At the scalar-relativistic ωB97M-V level, an isolated pair of neutral Co and La atoms (lowest electronic state found, relative to the separate atoms) (remark: not checked against measurements) shows a two-body interaction energy at 1.3 Å separation of 26.17 eV, a two-body interaction energy at 1.4 Å separation of 14.08 eV, a two-body interaction energy at 1.5 Å separation of 6.699 eV, a two-body interaction energy at 1.6 Å separation of 2.334 eV, a two-body interaction energy at 1.8 Å separation of -1.312 eV and a two-body interaction energy at 2 Å separation of -1.780 eV. According to r²SCAN+rVV10, a surface Ru atom (bonded to 6 Al and 4 Ru, and to Sn of the adsorbate; level with the adsorbate-free surface's top heavy atom) beside reacted Sn(NMe2)4 (split into C6H18N3Sn (on Al and Ru) and C2H6N (on Al and Ru)) on clean RuAl(110) slab (θ = 1.00 nm⁻²) (remark: other products may be lower) has a shortest Ru–Al bond length of 2.50 Å, a largest bonded Ru–Al distance of 2.63 Å, a smallest bonded Ru–Ru distance of 2.89 Å, a maximum Ru–Ru bond length of 3.02 Å and a length of the Ru-Sn bond to the adsorbed species of 2.53 Å. According to PBEsol + Landauer transport, the bcc Mo(110) / 21.4 O atoms per nm² / bcc Mo(110) junction (listed from the bottom up, close-packed rows parallel) (remark: the same calculation in r2SCAN missed its lab check on sharp joins of pure metals; an idealized interface; a lower structure may exist) has a specific resistance of 3.05 fΩ m², a R̄ of 78.4 % and a Landauer–Büttiker conductance per unit area of 0.2575 ×10¹⁵ S/m². According to r²SCAN+rVV10//rev-vdW-DF2, splitting of SiH2N(CH3)2* into co-products N(CH3)2* and SiH2* on the (110) face of tungsten (remark: not checked against measurements) has a reaction energy E_rxn, non-interacting separate adsorbates of -0.37 eV. According to r²SCAN+rVV10, the etch step (*O)3SiCl + H2O(g) → (*O)3Si(OH) + HCl(g) (H2O replacing Cl) on OH-terminated SiO2(101) (α-cristobalite, single silanols, 4.9 OH nm⁻²) (cell area 1.63 nm²) (remark: so low a frequency is only rough) has a lower bound on the magnitude of the TS imaginary frequency of 85 cm⁻¹. According to r²SCAN molecular dynamics, one impact of a neutral 12 eV He atom on adsorbate-free buckled-dimer Si(100)-p(2×2) surface (incident along the normal, on a line that passes 1.79 Å from Si at the top and 0.84 Å from Si 1.4 Å below the top, slab at 0 K) (remark: not checked against measurements; one trajectory, not a mean) has a final kinetic energy of the scattered He atom of 8.73 eV, a kinetic energy of reflected helium normalised to its impact energy (E/E_0) of 72.7 %, an angle between the outgoing direction of the reflected He and the surface normal of 24 ° and a total scattering angle of reflected He with respect to the incident beam direction of 156 °. At the r²SCAN level, Mo(i) in ordered Sc0.125Al0.875N (Cm, monoclinic) (alloy with an ordered atomic arrangement) (remark: this charge state isn't settled) shows a Bader charge of the Mo atom in charge state +4 of 1.53 e. According to r²SCAN+rVV10//rev-vdW-DF2, the reaction SiH3Br* → SiH2Br* + H* on Si-terminated TaSi2(10-12) (remark: the same calculation in rev-vdW-DF2 missed its lab check; it probably has a faster way to split) has an energy barrier for the surface reaction from the adsorbed initial state of 0.56 eV and an apparent activation barrier, referenced to the gas-phase reactant of 0.21 eV. According to LDA, Sc-doped monoclinic HfO2 (P21/c) with Sc on 6.25% of cation sites and charge-compensating vacancies on 1.56% of O sites (on a (001) polar-phase template at +3% epitaxial strain, in its own energetically favored orientation, one Hf30Sc2O63 quasirandom configuration) (remark: not checked against measurements) has an average low-frequency dielectric constant at constant strain of 17.6, a strain-clamped static permittivity along the film normal, with both the long axis and the twofold axis in the plane of the film of 19.4, an average high-frequency dielectric constant ε_∞ of 4.92, a smallest eigenvalue of the static ε_r tensor at zero strain change of 15.1, an intermediate principal value of the clamped static dielectric tensor of 18.2 and an ε_max^S (static, largest principal value) of 19.4. At the r²SCAN level, an isolated [111] wire in vacuum, 0.96 nm in diameter, of IrAl (Pm-3m, cubic) (28 atoms per unit cell, composition Al14Ir14) (remark: magnetic here, unlike the bulk, perhaps spuriously) shows a mean bond-length relaxation (d_relaxed − d_ideal)/d_ideal from the ideal cut of -1.1 % and a greatest width of the nanowire between atomic centres of 8.5 Å. At the HSE06 level, the V(O)-Cl(O) complex in alpha-aluminium oxide (minimum-energy configuration at every charge state) (remark: not checked against measurements) shows a formation energy change ΔE_form at the VBM for defect charge +1 and a -1.5% hydrostatic change in cell volume of 247 meV, a formation energy change ΔE_form at the VBM for defect charge +1 and a +1.5% hydrostatic change in cell volume of -249 meV, a formation energy at -2% (001) biaxial strain relative to the unstrained crystal, charge state +1, Fermi level at the valence band maximum of 568 meV, a formation energy at +2% (001) biaxial strain relative to the unstrained crystal, charge state +1, Fermi level at the valence band maximum of -384 meV, a ΔE_form (-1% strain, uniaxial stress ∥ [100], q = +1, E_F at VBM, most stable orientation) of 68 meV and a ΔE_form (+1% strain, uniaxial stress ∥ [100], q = +1, E_F at VBM, most stable orientation) of -86 meV. According to ωB97M-V//ωB97X-D3(BJ), the gas-phase dissociation Co(EtCp)2⁻ → Co(EtCp) + EtCp⁻ (remark: not checked against measurements) has a ΔE_diss(0 K) of 2.77 eV.